[PBEsol ΔSCF on HSE06 geometries] SiO2 on the polar faces of 4H-SiC, Si atom (bonded to 4 C at 1.81 to 1.90 Å; bonded to the added C; 5.8 Å into the 4H-SiC from the interface at the Si face (0001) of 4H-SiC) at interstitial C (charge -2; 6.6 Å into the 4H-SiC from the interface at the Si face (0001) of 4H-SiC) in a stack (remark: atoms' shifts narrowly missed their lab check; one small model of the interface; the frozen core made Si's shifts 12% too large in test molecules): change in the same atom's Si 2p binding energy on introducing the defect = -1.00 eV, Si 2p initial-state shift referenced to the same atom without the defect = -0.94 eV, final-state (screening) contribution to the Si 2p binding energy shift relative to the same atom in the defect-free structure = -0.06 eV